| Formula | Symmetry | Theory | Result |
|---|---|---|---|
| SrMg2MnSe4 | Cmcm | r2SCAN | gap slope with pressure -38.7 meV/GPa; theoretical gap slope with log volume 1.95 eV; log moment slope with log volume 0.10; hydrostatic bulk modulus 50.2 GPa |
| Mg3HfCo8 | P3m1 | r2SCAN | site moments (Hf) -0.37 μB |
| Sr2InZrO6 | P21/c | r2SCAN | states at the Fermi level 0.66 per eV per atom |
| Rb3Sc2TiTe6 | C2/m | r²SCAN+rVV10 | quadrupole coupling size (Ti) 43.0 MHz; highest NQR line (Ti) 9.14 MHz |
| MnCoPtGa | F-43m | r2SCAN | electrons per atom (filled shells, Mn 3d) 5.6; band centre from the Fermi level (filled shells, Mn 3d) -2.59 eV; electrons per atom (filled shells, Co 3d) 7.9; band centre from the Fermi level (filled shells, Co 3d) -1.88 eV; electrons per atom (filled shells, Pt 5d) 9.0; band centre from the Fermi level (filled shells, Pt 5d) -4.12 eV |
| TaVSe3 | C2/m | r²SCAN+rVV10 | elastic constant (C46) 1.8 GPa |
| Ba2Pd5Ag5 | Pmmm | r2SCAN | unscreened plasma energy of free electrons 3.90 eV; least unscreened plasma energy over polarisations 3.35 eV; lowest plasmon 6.90 eV; plasmonic quality −ε1/ε2 at 633 nm 0.02; sunlight absorbed by an opaque piece 47 %; daylight through a 10 nm film 25 % |
| Ti4FeRu5 | P4/mmm | r²SCAN + SOC | magnetic anisotropy constant -0.76 MJ/m³; magnetic anisotropy energy -0.67 meV per magnetic atom |
| Sc2Rh3Zn2 | C2/m | r2SCAN | states at the Fermi level per eV per atom of its element (Sc 3d) 0.38; states at the Fermi level per eV per atom of its element (Rh 4d) 0.34; states at the Fermi level per eV per atom of its element (Zn 3d) 0.011 |
| Ba4Ti11O26 | P1 | r²SCAN shifted to the HSE06 gap | onset of direct absorption at 1 per μm 4.45 eV; theoretical onset above band gap 0.25 eV; onset of direct absorption at 10 per μm 4.75 eV; direct absorption at 589 nm 0.00 per μm; efficiency of an ideal solar cell 0.5 μm thick by direct absorption 0.0 % |
| CaMg3In2 | C2/m | r2SCAN | mean Bader basin volume (Ca) 16.6 Å³; mean Bader basin volume (Mg) 11.2 Å³; mean Bader basin volume (In) 50.2 Å³ |
| NiSbSe4 | P2/m | r²SCAN+rVV10 | mean Bader basin volume (Ni) 10.8 Å³; mean Bader basin volume (Sb) 18.1 Å³; mean Bader basin volume (Se) 27.1 Å³ |
| Mg8Ir2Ag | C2/m | r2SCAN | nearest neighbours (Mg–Ir) 2.67 Å; nearest neighbours (Mg–Ag) 2.84 Å |
| RbOsO4F | C2/m | r2SCAN | electron mass (at 16° from [10−1]) 21 m_e; electron mass (at 8° from [101]) 28 m_e |
| BiAu3O6 | C2/m | r2SCAN | electrons per atom (filled shells, O 2p) 4.9; band centre from the valence band top (filled shells, O 2p) -4.07 eV |
| Cu9Ag | Cmmm | r2SCAN | resistivity times mean free path along worst axis 7.81 ×10⁻¹⁶ Ω m² |